Computed values

Compound	Space group	System	Method	Remark	Result
a-In-Ga-O (cation ratio In:Ga = 1:5)	-	Ga atom (bonded to 4 O; 3.61 Å from the defect) at an O vacancy (charge 0; the missing O was bonded to 3 Ga; nearest metals Ga at 1.5 Å, Ga at 1.7 Å, Ga at 1.9 Å, Ga at 3.6 Å and Ga at 3.6 Å)	DFT-r2SCAN	such values missed their lab check; a learned potential made the glass	⁷¹Ga quadrupole coupling constant (C_Q) -17.3 MHz; EFG asymmetry parameter η 0.14
the reaction Al(C2H5)3* → Al(C2H5)2* + C2H5* on Al-terminated γ-TiAl(110) precovered with 17.5 Al per nm²	-	1.37 nm² cell	harmonic transition-state theory on optB88-vdW//rev-vdW-DF2	the same calculation in rev-vdW-DF2 missed its lab check on clean surfaces' barriers; no saddle was found on the path; may be too fast, as any rise to the separated fragments isn't counted	decadic logarithm of the forward rate coefficient in s⁻¹ at 200 °C 11.8; decadic logarithm of the forward rate coefficient in s⁻¹ at 300 °C 12.1; decadic logarithm of the forward rate coefficient in s⁻¹ at 400 °C 12.2; log10 of the probability of reaction per surface impingement from the gas at 300 °C 0.0
4H-carborundum	-	Ge–B defect pair (Ge_Si–B_C), 4H polytype, charge 0, spin 1/2, on the hexagonal site of Si and the quasi-cubic site of C, about C1 symmetry, nucleus: Si with 4 C at 1.88 to 1.89 Å, 4.81 Å from the atom with the most spin	DFT-HSE06	rough, as it's sensitive to the k-mesh; the isotropic part lacks core polarization	²⁹Si Fermi contact term 10.9 MHz; axial component b of the ²⁹Si hyperfine tensor (A∥ = a + 2b) -2.81 MHz
the reaction AlCl2* → AlCl* + Cl* on Al/Cu-terminated θ-CuAl2(101)	-	-	harmonic transition-state theory on rev-vdW-DF2	this method missed its lab check on barriers	decadic logarithm of the forward rate coefficient in s⁻¹ at 200 °C 9.2; decadic logarithm of the forward rate coefficient in s⁻¹ at 300 °C 9.7; decadic logarithm of the forward rate coefficient in s⁻¹ at 400 °C 10.1; log10(k_rev/s⁻¹) at 300 °C, per site at unit coverages 9.0
wurtzite aluminium nitride	P63mc, #186	Tc-for-Al substitution, charge -1, spin 5/2, about C3v symmetry, nucleus: N with 3 Al at 1.84 to 1.85 Å and 1 Tc at 2.14 Å, 2.14 Å from the atom with the most spin	DFT-HSE06	-	a_iso(¹⁴N) 1.42 MHz; axial part b of the ¹⁴N hyperfine interaction (A∥ = a_iso + 2b) -0.07 MHz; ¹⁴N quadrupole coupling constant e²qQ/h 0.35 MHz; EFG asymmetry parameter η 0.00; atomic spin population (Voronoi partitioning) 0.168 electrons; s-projected spin magnetization within the atom's PAW sphere 0.003 electrons
hexagonal vanadium aluminium carbide (V2AlC)	P63/mmc, #194	Fe diffusing by the vacancy mechanism, substituting for Al, as a complex with a vacant Al site	RPBE on r2SCAN geometries	the same calculation in r2SCAN missed its lab check	activation energy of diffusion at a fixed vacancy concentration 0.94 eV
hexagonal lanthanum sesquioxide	-	vacancy–F defect pair (V_O–F_O), charge -3, spin 1, on the O site with 6 La at a mean 2.73 Å and the O site with 4 La at a mean 2.39 Å, about C1 symmetry, nucleus: La with 6 O at 2.41 to 2.94 Å, 3.71 Å from the atom with the most spin	r2SCAN on HSE06 geometries	the ground state is unsure	atomic spin population (Voronoi partitioning) 0.090 electrons
the reaction ZnI* → Zn* + I* on Cu(111)	-	-	RPBE//rev-vdW-DF2	an adsorbate has partly split; no saddle was found on the path	activation energy along the proposed path, from the adsorbed reactant 0.00 eV